According to hybrid DFT (HSE06), C18H15Cl6NO5 (space group P1) has a calculated bandgap of 4.05 eV.
According to DFT (r2SCAN), PtAuZn2 intermetallic (space group Cmmm) has a density of states at the Fermi energy including spin-orbit interaction of 0.26 per eV per atom.
According to r2SCAN+U, cesium sodium manganese fluoride (Cs2NaMnF6) (space group C2/m) has a formation enthalpy of -3.01 eV/atom.
At the r2SCAN with spin–orbit coupling level, RbLaTeBr2 (space group Cmcm) shows a hole-band spin splitting of 0.00 meV, a k-linear spin-splitting coefficient of the valence band of 0.00 eV Å, a conduction-band spin splitting Δc of 0.00 meV and a linear spin-splitting coefficient of the conduction band of 0.00 eV Å.
At the r2SCAN+rVV10 level, Na2LiSbCl6 (space group R3) shows a calculated bandgap of 3.74 eV.
At the r2SCAN+U+rVV10 level, thallium calcium manganese bromide (TlCaMnBr5) (space group C2/c) shows a calculated bandgap of 4.26 eV.
At the DFT (r2SCAN) level, HfZrPd3 intermetallic (space group C2/m) shows a volume-normalized absorption cross section of a small nanosphere in water (400–700 nm) of 13 μm²/μm³ and a volume-normalized absorption cross section of a small nanosphere in water (700–1350 nm) of 7.1 μm²/μm³.
At the DFT (r2SCAN) level, Ti6PtBi intermetallic (space group Pm-3) shows a rigidity modulus of 71.2 GPa, a Young's modulus E of 182 GPa, a Poisson ratio of 0.28, a ρ of 8.41 g cm⁻³, a bulk modulus −V(∂P/∂V) of 136 GPa and a universal anisotropy index (5G_V/GR + KV/KR − 6) of 0.09.
At the r2SCAN+rVV10 level, sodium indium aluminum chloride (NaIn2AlCl6) (space group P-3m1) shows an electron DOS mass mde of 1.9 m_0, an effective DOS Nc (T = 300 K) of 6.8e+19 per cm³, an energy separation between the two lowest conduction bands of 0.42 eV, a valence-band hole effective mass of 1.5 m_0, a valence-band density-of-states effective mass of 7.9 m_0 and an effective density of states in the valence band at 300 K of 5.6e+20 per cm³.
At the DFT (r2SCAN) level, the 193Ir Mössbauer spectrum of Zr4FeIr intermetallic (space group I422) shows an isomer shift (IS) at the Ir site relative to Ir metal of 2.82 mm/s.
According to DFT (r2SCAN), CmPt2 (space group Fd-3m) has a density of states at the Fermi energy of 0.37 per eV per atom.
According to r2SCAN+U, sodium plutonium chloride (NaPuCl4) (space group P4/mmm) has a modulus of the chlorine nuclear quadrupole coupling e²Qq/h of 10.1 MHz and a maximum chlorine nuclear quadrupole resonance (NQR) frequency of 5.63 MHz.
At the DFT (r2SCAN) level, ZnAl2 (space group Pnma) shows a ρλ product along the least favorable axis of 6.83 ×10⁻¹⁶ Ω m².
At the DFT (r2SCAN) level, Sc4OsCu2Ga intermetallic (space group R-3m) shows a mean Bader atomic volume of scandium of 11.1 Å^3, a mean Bader atomic volume of osmium of 28.9 Å^3, a mean Bader atomic volume of copper of 19.8 Å^3 and a mean Bader atomic volume of gallium of 25.5 Å^3.
At the DFT (r2SCAN) level, lithium plutonium nitride (Li2PuN2) (space group P-3m1) shows a net magnetic moment μ of 0.80 μB/atom.
At the DFT (r2SCAN) level, Ba3EuPa2O9 (space group C2) shows a distance to the convex hull of 0.0 meV atom⁻¹, a crystal binding energy relative to isolated atoms of 6.62 eV/atom, a ρ of 7.41 g cm⁻³ and a ΔHf (incl. SOC) of -3.529 eV/atom.